Computed values

According to HSE06, a (110)-oriented film of Au₂Al (thickness ≈ 8 Å, In substituted for the outermost Al) has a work function of 4.15 eV.